triclinic ordered K₀.₅Na₀.₅BeF₃ (P1̄) by r2SCAN+rVV10 → density 2.34 g/cm³, energy above competing phases 29 meV/atom, cohesive energy 4.87 eV/atom
monoclinic Ge(NH₃)Br₂ (Cm) by r2SCAN+D4 → density 3.17 g/cm³, energy above competing phases 13 meV/atom
antiperovskite manganese copper nitride by DFT-PBE → density 7.15 g/cm³, energy above competing phases 27 meV/atom, cohesive energy 4.25 eV/atom, states at Fermi level 0.89 per eV per atom
cubic TcIrSi₂ (Fm3̄m) by DFT-r2SCAN → density 11.28 g/cm³, energy above competing phases 60 meV/atom, cohesive energy 6.25 eV/atom, states at Fermi level 0.14 per eV per atom
cubic PdBeSi (F4̄3m) by DFT-r2SCAN → density 5.59 g/cm³, states at Fermi level 0.354 per eV per atom
tetragonal ZrZnAl₂ (P4₂/mmc) by DFT-r2SCAN → density 5.23 g/cm³, energy above competing phases -15 meV/atom, cohesive energy 4.10 eV/atom, states at Fermi level 0.24 per eV per atom
rhombohedral Li₃ZrN₂ (R3̄m) by DFT-r2SCAN → density 3.47 g/cm³, energy above competing phases 65 meV/atom, cohesive energy 4.36 eV/atom, states at Fermi level 0.09 per eV per atom
tetragonal ScNiGa₅ (P4/mmm) by r2SCAN+rVV10 → density 6.81 g/cm³, energy above competing phases -6 meV/atom, cohesive energy 3.95 eV/atom, states at Fermi level 0.33 per eV per atom